Q: What does r²SCAN + Boltzmann transport give for (10-10) surface of hexagonal close-packed ruthenium with one adsorbed silicon atom per surface cell (cut with its top layer 0.78 Å above the next, 92 Å² surface cell) (remark: this method missed its lab check)?
A: The diffuseness 1 - p of electron scattering (share of drift momentum lost, 0 if specular) is 0.686, the added resistivity times thickness per surface of a thick film (averaged over current directions) is 4.64 μΩ cm nm, the added resistivity times thickness per surface of a thick film (current along [1-210]) is 5.82 μΩ cm nm, the added resistivity times thickness per surface of a thick film (current along [0001]) is 3.45 μΩ cm nm, the diffuse-scattering cross-section per defect is 21.4 Å² and the rise in resistivity times thickness over the clean surface's, scaled to one defect per nm² is 1.45 μΩ cm nm.

Q: What does LAK + Boltzmann transport give for Si-terminated fluorite NiSi2(111) with a flat, clean surface (cut with its top layer 0.78 Å above the next (Ni) layer, primitive surface cell) (remark: the same calculation in r2SCAN missed its lab check on pure metals)?
A: The diffuseness 1 - p of electron scattering (share of drift momentum lost, 0 if specular) is 0.506, the added resistivity times thickness per surface of a thick film is 15.86 μΩ cm nm, the diffuseness 1 - p of electron scattering (share of drift momentum lost, 0 if specular) (before relaxation) is 0.508 and the added resistivity times thickness per surface of a thick film (if it were fully diffuse) is 31.33 μΩ cm nm.

Q: What does PBEsol + Boltzmann transport give for fcc Rh(111) with a thin Al2O3 capping layer generated by melt-quench (layer of 50 atoms per nm², mean of 2 samples, 100 Å² surface cell) (remark: the same calculation in r2SCAN missed its lab check; a learned potential made the layer)?
A: The diffuseness 1 - p of electron scattering (share of drift momentum lost, 0 if specular) is 0.821 and the added resistivity times thickness per surface of a thick film is 4.29 μΩ cm nm.

Task: estimate the r²SCAN + Boltzmann transport result for fcc aluminum (100) surface with one adsorbed fluorine atom per cell (128 Å² surface cell) (remark: this method missed its lab check).
Answer: diffuseness 1 - p of electron scattering (share of drift momentum lost, 0 if specular) 0.166, added resistivity times thickness per surface of a thick film 1.88 μΩ cm nm, diffuse-scattering cross-section per defect 11.7 Å² and rise in resistivity times thickness over the clean surface's, scaled to one defect per nm² 1.33 μΩ cm nm

Task: estimate the r²SCAN + Boltzmann transport result for fcc Ir(111) with 7.8 F atoms per nm², deposited at random and annealed (mean of 2 samples, 102 Å² surface cell) (remark: this method missed its lab check).
Answer: diffuseness 1 - p of electron scattering (share of drift momentum lost, 0 if specular) 0.818 and added resistivity times thickness per surface of a thick film 4.80 μΩ cm nm

Task: estimate the LAK + Boltzmann transport result for RhAl(110) surface (CsCl prototype) with one carbon adatom per simulation cell (100 Å² surface cell) (remark: the same calculation in r2SCAN missed its lab check on pure metals; a wider cell would probably scatter more).
Answer: diffuseness 1 - p of electron scattering (share of drift momentum lost, 0 if specular) 0.411, added resistivity times thickness per surface of a thick film (averaged over current directions) 12.04 μΩ cm nm, added resistivity times thickness per surface of a thick film (current along [001]) 12.29 μΩ cm nm, added resistivity times thickness per surface of a thick film (current along [1-10]) 12.11 μΩ cm nm, diffuse-scattering cross-section per defect 31.3 Å² and rise in resistivity times thickness over the clean surface's, scaled to one defect per nm² 9.16 μΩ cm nm

Q: What does r²SCAN + Boltzmann transport give for CsCl-type IrAl(110) with 7.9 N atoms/nm², randomly deposited and annealed (mean of 2 samples, 101 Å² surface cell) (remark: this method missed its lab check on pure metals; a wider cell would probably scatter more)?
A: The diffuseness 1 - p of electron scattering (share of drift momentum lost, 0 if specular) is 0.521, the added resistivity times thickness per surface of a thick film (averaged over current directions) is 22.64 μΩ cm nm, the added resistivity times thickness per surface of a thick film (current along [001]) is 18.25 μΩ cm nm and the added resistivity times thickness per surface of a thick film (current along [1-10]) is 26.85 μΩ cm nm.

Q: What does PBEsol + Boltzmann transport give for D022 Al3Hf(112) with a flat, clean surface (116 Å² surface cell) (remark: the same calculation in r2SCAN missed its lab check on pure metals)?
A: The diffuseness 1 - p of electron scattering (share of drift momentum lost, 0 if specular) is 0.713, the added resistivity times thickness per surface of a thick film (averaged over current directions) is 18.84 μΩ cm nm, the added resistivity times thickness per surface of a thick film (current along [11-1]) is 20.56 μΩ cm nm, the added resistivity times thickness per surface of a thick film (current along [1-10]) is 17.06 μΩ cm nm, the diffuseness 1 - p of electron scattering (share of drift momentum lost, 0 if specular) (before relaxation) is 0.703 and the added resistivity times thickness per surface of a thick film (if it were fully diffuse) is 26.44 μΩ cm nm.

Task: estimate the LAK + Boltzmann transport result for Al-terminated CsCl-type NiAl(100) with one surface Al vacancy per cell (131 Å² surface cell) (remark: the same calculation in r2SCAN missed its lab check on pure metals).
Answer: diffuseness 1 - p of electron scattering (share of drift momentum lost, 0 if specular) 0.281, added resistivity times thickness per surface of a thick film 3.17 μΩ cm nm, diffuse-scattering cross-section per defect 34.0 Å² and rise in resistivity times thickness over the clean surface's, scaled to one defect per nm² 3.84 μΩ cm nm

Task: estimate the r²SCAN + Boltzmann transport result for Al-terminated θ-CuAl2(110) under a thin melt-quenched Ru layer (layer of 30 atoms per nm², mean of 2 samples, cut with its top layer 1.35 Å above the next (Al) layer, termination variant 1, 163 Å² surface cell) (remark: this method missed its lab check on pure metals; a learned potential made the layer; so thin a layer can crystallize, which makes the result depend on the cell).
Answer: diffuseness 1 - p of electron scattering (share of drift momentum lost, 0 if specular) 0.895, added resistivity times thickness per surface of a thick film (averaged over current directions) 11.73 μΩ cm nm, added resistivity times thickness per surface of a thick film (current along [001]) 11.12 μΩ cm nm and added resistivity times thickness per surface of a thick film (current along [1-10]) 12.33 μΩ cm nm

Task: estimate the LAK + Boltzmann transport result for Pnma Rh2Si(010) under a thin melt-quenched SiO2 layer (layer of 37 atoms per nm², mean of 2 samples, 80 Å² surface cell) (remark: the same calculation in r2SCAN missed its lab check on pure metals; a learned potential made the layer; a wider cell would probably scatter more).
Answer: diffuseness 1 - p of electron scattering (share of drift momentum lost, 0 if specular) 0.675, added resistivity times thickness per surface of a thick film (averaged over current directions) 16.18 μΩ cm nm, added resistivity times thickness per surface of a thick film (current along [100]) 21.58 μΩ cm nm and added resistivity times thickness per surface of a thick film (current along [001]) 10.78 μΩ cm nm

Q: What does r²SCAN + Boltzmann transport give for fcc Ir(110) with a thin TiN capping layer generated by melt-quench (layer of 45 atoms per nm², mean of 2 samples, 125 Å² surface cell) (remark: this method missed its lab check; a learned potential made the layer; so thin a layer can crystallize, which makes the result depend on the cell)?
A: The diffuseness 1 - p of electron scattering (share of drift momentum lost, 0 if specular) is 0.658, the added resistivity times thickness per surface of a thick film (averaged over current directions) is 4.59 μΩ cm nm, the added resistivity times thickness per surface of a thick film (current along [1-10]) is 3.66 μΩ cm nm and the added resistivity times thickness per surface of a thick film (current along [001]) is 5.52 μΩ cm nm.

Q: What does r²SCAN + Boltzmann transport give for D513 Ni2Al3(11-20) with one adsorbed Cl atom per cell (135 Å² surface cell) (remark: this method missed its lab check on pure metals)?
A: The diffuseness 1 - p of electron scattering (share of drift momentum lost, 0 if specular) is 0.334, the added resistivity times thickness per surface of a thick film (averaged over current directions) is 10.17 μΩ cm nm, the added resistivity times thickness per surface of a thick film (current along [0001]) is 10.65 μΩ cm nm, the added resistivity times thickness per surface of a thick film (current along [1-100]) is 9.66 μΩ cm nm, the diffuse-scattering cross-section per defect is 33.8 Å² and the rise in resistivity times thickness over the clean surface's, scaled to one defect per nm² is 10.28 μΩ cm nm.

Q: What does PBEsol with spin–orbit coupling + Boltzmann transport give for fcc Ir(111) with a thin SiOCH capping layer generated by melt-quench (layer of 55 atoms per nm², mean of 2 samples, 102 Å² surface cell) (remark: the same calculation in r2SCAN missed its lab check; a learned potential made the layer)?
A: The diffuseness 1 - p of electron scattering (share of drift momentum lost, 0 if specular) is 0.800 and the added resistivity times thickness per surface of a thick film is 4.99 μΩ cm nm.

Q: What does LAK + Boltzmann transport give for Mo/Si-terminated A15 Mo3Si(100) with 15.7 O atoms per nm², deposited at random and annealed (mean of 2 samples, 95 Å² surface cell) (remark: the same calculation in r2SCAN missed its lab check on pure metals)?
A: The diffuseness 1 - p of electron scattering (share of drift momentum lost, 0 if specular) is 0.759, the added resistivity times thickness per surface of a thick film (averaged over current directions) is 15.29 μΩ cm nm, the added resistivity times thickness per surface of a thick film (current along the less resistive of two perpendicular surface axes) is 15.05 μΩ cm nm and the added resistivity times thickness per surface of a thick film (current along the more resistive of two perpendicular surface axes) is 15.52 μΩ cm nm.

Q: What does LAK + Boltzmann transport give for L12 Al3Zr(111) with one adsorbed F atom per cell (116 Å² surface cell) (remark: the same calculation in r2SCAN missed its lab check on pure metals; a wider cell would probably scatter more)?
A: The diffuseness 1 - p of electron scattering (share of drift momentum lost, 0 if specular) is 0.563, the added resistivity times thickness per surface of a thick film is 9.90 μΩ cm nm, the diffuse-scattering cross-section per defect is 8.6 Å² and the rise in resistivity times thickness over the clean surface's, scaled to one defect per nm² is 1.51 μΩ cm nm.

Task: estimate the PBEsol with spin–orbit coupling + Boltzmann transport result for CuAl2-type Hf2Si(101), Hf termination, smooth bare surface (cut with its top layer 0.38 Å above the next (Si) layer, primitive surface cell) (remark: the same calculation in r2SCAN missed its lab check on pure metals).
Answer: diffuseness 1 - p of electron scattering (share of drift momentum lost, 0 if specular) 0.632, added resistivity times thickness per surface of a thick film (averaged over current directions) 36.72 μΩ cm nm, added resistivity times thickness per surface of a thick film (current along [010]) 26.40 μΩ cm nm, added resistivity times thickness per surface of a thick film (current along [10-1]) 47.26 μΩ cm nm, diffuseness 1 - p of electron scattering (share of drift momentum lost, 0 if specular) (before relaxation) 0.642 and added resistivity times thickness per surface of a thick film (if it were fully diffuse) 58.05 μΩ cm nm

Task: estimate the LAK + Boltzmann transport result for Pnma Rh2Si(010) with one adsorbed N atom per cell (80 Å² surface cell) (remark: the same calculation in r2SCAN missed its lab check on pure metals; a wider cell would probably scatter more).
Answer: diffuseness 1 - p of electron scattering (share of drift momentum lost, 0 if specular) 0.659, added resistivity times thickness per surface of a thick film (averaged over current directions) 15.78 μΩ cm nm, added resistivity times thickness per surface of a thick film (current along [100]) 20.93 μΩ cm nm, added resistivity times thickness per surface of a thick film (current along [001]) 10.63 μΩ cm nm, diffuse-scattering cross-section per defect 16.0 Å² and rise in resistivity times thickness over the clean surface's, scaled to one defect per nm² 3.84 μΩ cm nm

Q: What does LAK + Boltzmann transport give for Os2Al3-type Ru2Al3(101), Al termination, smooth bare surface (cut with its top layer 0.58 Å above the next (Al) layer, termination variant 1, primitive surface cell) (remark: the same calculation in r2SCAN missed its lab check on pure metals)?
A: The diffuseness 1 - p of electron scattering (share of drift momentum lost, 0 if specular) is 1.031, the added resistivity times thickness per surface of a thick film (averaged over current directions) is 46.70 μΩ cm nm, the added resistivity times thickness per surface of a thick film (current along [010]) is 5.53 μΩ cm nm, the added resistivity times thickness per surface of a thick film (current along [10-1]) is 88.01 μΩ cm nm, the diffuseness 1 - p of electron scattering (share of drift momentum lost, 0 if specular) (before relaxation) is 1.047 and the added resistivity times thickness per surface of a thick film (if it were fully diffuse) is 45.31 μΩ cm nm.

Q: What does r²SCAN + Boltzmann transport give for IrAl(110) (CsCl structure) capped with a thin layer of melt-quenched Ta (layer of 26 atoms per nm², mean of 2 samples, 101 Å² surface cell) (remark: this method missed its lab check on pure metals; a learned potential made the layer; so thin a layer can crystallize, which makes the result depend on the cell; a wider cell would probably scatter more)?
A: The diffuseness 1 - p of electron scattering (share of drift momentum lost, 0 if specular) is 0.417, the added resistivity times thickness per surface of a thick film (averaged over current directions) is 18.13 μΩ cm nm, the added resistivity times thickness per surface of a thick film (current along [001]) is 12.74 μΩ cm nm and the added resistivity times thickness per surface of a thick film (current along [1-10]) is 23.34 μΩ cm nm.

Q: What does r²SCAN + Boltzmann transport give for C11b MoSi2(110) with a flat, clean surface (142 Å² surface cell) (remark: this method missed its lab check on pure metals)?
A: The diffuseness 1 - p of electron scattering (share of drift momentum lost, 0 if specular) is 0.000, the added resistivity times thickness per surface of a thick film (averaged over current directions) is 0.00 μΩ cm nm, the added resistivity times thickness per surface of a thick film (current along [1-10]) is 0.00 μΩ cm nm, the added resistivity times thickness per surface of a thick film (current along [001]) is 0.00 μΩ cm nm, the diffuseness 1 - p of electron scattering (share of drift momentum lost, 0 if specular) (before relaxation) is 0.000 and the added resistivity times thickness per surface of a thick film (if it were fully diffuse) is 91.77 μΩ cm nm.

Task: estimate the r²SCAN + Boltzmann transport result for Pnma Ru2Si(010) with a flat, clean surface (primitive surface cell) (remark: this method missed its lab check on pure metals).
Answer: diffuseness 1 - p of electron scattering (share of drift momentum lost, 0 if specular) 0.472, added resistivity times thickness per surface of a thick film (averaged over current directions) 17.64 μΩ cm nm, added resistivity times thickness per surface of a thick film (current along [100]) 14.26 μΩ cm nm, added resistivity times thickness per surface of a thick film (current along [001]) 20.88 μΩ cm nm, diffuseness 1 - p of electron scattering (share of drift momentum lost, 0 if specular) (before relaxation) 0.489 and added resistivity times thickness per surface of a thick film (if it were fully diffuse) 37.35 μΩ cm nm

Task: estimate the r²SCAN + Boltzmann transport result for MnP-type NiSi(010) with 7.9 C atoms per nm², deposited at random and annealed (mean of 2 samples, 114 Å² surface cell) (remark: this method missed its lab check on pure metals).
Answer: diffuseness 1 - p of electron scattering (share of drift momentum lost, 0 if specular) 0.728, added resistivity times thickness per surface of a thick film (averaged over current directions) 15.78 μΩ cm nm, added resistivity times thickness per surface of a thick film (current along [100]) 12.13 μΩ cm nm and added resistivity times thickness per surface of a thick film (current along [001]) 19.43 μΩ cm nm

Task: estimate the PBEsol + Boltzmann transport result for Pd/Si-terminated Fe2P-type Pd2Si(0001) under a thin melt-quenched Al2O3 layer (layer of 52 atoms per nm², mean of 2 samples, cut with its top layer 1.75 Å above the next (Pd/Si) layer, termination variant 1, 145 Å² surface cell) (remark: the same calculation in r2SCAN missed its lab check on pure metals; a learned potential made the layer).
Answer: diffuseness 1 - p of electron scattering (share of drift momentum lost, 0 if specular) 0.621 and added resistivity times thickness per surface of a thick film 32.15 μΩ cm nm

Task: estimate the PBEsol + Boltzmann transport result for clean, atomically flat fcc Cu(110) (108 Å² surface cell) (remark: the same calculation in r2SCAN missed its lab check).
Answer: diffuseness 1 - p of electron scattering (share of drift momentum lost, 0 if specular) 0.112, added resistivity times thickness per surface of a thick film (averaged over current directions) 1.47 μΩ cm nm, added resistivity times thickness per surface of a thick film (current along [1-10]) 0.41 μΩ cm nm, added resistivity times thickness per surface of a thick film (current along [001]) 2.52 μΩ cm nm, diffuseness 1 - p of electron scattering (share of drift momentum lost, 0 if specular) (before relaxation) 0.116 and added resistivity times thickness per surface of a thick film (if it were fully diffuse) 13.11 μΩ cm nm

Q: What does LAK + Boltzmann transport give for Si-terminated fluorite CoSi2(111) roughened by 0.75 monolayer of its own atoms on random lattice sites (mean of 2 samples, cut with its top layer 0.77 Å above the next (Co) layer, 147 Å² surface cell) (remark: the same calculation in r2SCAN missed its lab check on pure metals)?
A: The diffuseness 1 - p of electron scattering (share of drift momentum lost, 0 if specular) is 0.772 and the added resistivity times thickness per surface of a thick film is 14.71 μΩ cm nm.

Q: What does PBEsol + Boltzmann transport give for MnP-type PtSi(010) with one adsorbed F atom per cell (134 Å² surface cell) (remark: the same calculation in r2SCAN missed its lab check on pure metals)?
A: The diffuseness 1 - p of electron scattering (share of drift momentum lost, 0 if specular) is 0.521, the added resistivity times thickness per surface of a thick film (averaged over current directions) is 15.61 μΩ cm nm, the added resistivity times thickness per surface of a thick film (current along [100]) is 16.99 μΩ cm nm, the added resistivity times thickness per surface of a thick film (current along [001]) is 14.29 μΩ cm nm, the diffuse-scattering cross-section per defect is 30.6 Å² and the rise in resistivity times thickness over the clean surface's, scaled to one defect per nm² is 9.15 μΩ cm nm.

Q: What does PBEsol + Boltzmann transport give for L12 Al3Li(111) with a flat, clean surface (primitive surface cell) (remark: the same calculation in r2SCAN missed its lab check on pure metals)?
A: The diffuseness 1 - p of electron scattering (share of drift momentum lost, 0 if specular) is 0.685, the added resistivity times thickness per surface of a thick film is 9.68 μΩ cm nm, the diffuseness 1 - p of electron scattering (share of drift momentum lost, 0 if specular) (before relaxation) is 0.679 and the added resistivity times thickness per surface of a thick film (if it were fully diffuse) is 14.14 μΩ cm nm.

Task: estimate the r²SCAN + Boltzmann transport result for bcc W(100) with one adsorbed N atom per cell (161 Å² surface cell) (remark: this method missed its lab check; the bare face reconstructs in this cell).
Answer: diffuseness 1 - p of electron scattering (share of drift momentum lost, 0 if specular) 0.646, added resistivity times thickness per surface of a thick film 12.57 μΩ cm nm, diffuse-scattering cross-section per defect 35.2 Å² and rise in resistivity times thickness over the clean surface's, scaled to one defect per nm² 6.84 μΩ cm nm

Q: What does r²SCAN + Boltzmann transport give for bare, smooth C40-TaSi2 (10-11) facet ending in a silicon layer (cut with its top layer 0.67 Å above the next (Si) layer, primitive surface cell) (remark: this method missed its lab check on pure metals; a lower electronic state was found but not used)?
A: The diffuseness 1 - p of electron scattering (share of drift momentum lost, 0 if specular) is 0.519, the added resistivity times thickness per surface of a thick film (averaged over current directions) is 20.70 μΩ cm nm, the added resistivity times thickness per surface of a thick film (current along [1-210]) is 14.51 μΩ cm nm, the added resistivity times thickness per surface of a thick film (current along [10-1-2]) is 26.84 μΩ cm nm, the diffuseness 1 - p of electron scattering (share of drift momentum lost, 0 if specular) (before relaxation) is 0.546 and the added resistivity times thickness per surface of a thick film (if it were fully diffuse) is 39.87 μΩ cm nm.

Task: estimate the PBEsol + Boltzmann transport result for L12 Zr3Al(111) with a flat, clean surface (primitive surface cell) (remark: the same calculation in r2SCAN missed its lab check on pure metals; a lower electronic state was found but not used).
Answer: diffuseness 1 - p of electron scattering (share of drift momentum lost, 0 if specular) 0.850, added resistivity times thickness per surface of a thick film 21.26 μΩ cm nm, diffuseness 1 - p of electron scattering (share of drift momentum lost, 0 if specular) (before relaxation) 0.873 and added resistivity times thickness per surface of a thick film (if it were fully diffuse) 25.00 μΩ cm nm

Task: estimate the LAK + Boltzmann transport result for Al/Cu(100) interface with fcc Cu and a thin melt-quenched Al layer (layer of 26 atoms per nm², mean of 2 samples, 102 Å² surface cell) (remark: the same calculation in r2SCAN missed its lab check; a learned potential made the layer; so thin a layer can crystallize, which makes the result depend on the cell).
Answer: diffuseness 1 - p of electron scattering (share of drift momentum lost, 0 if specular) 0.399 and added resistivity times thickness per surface of a thick film 4.55 μΩ cm nm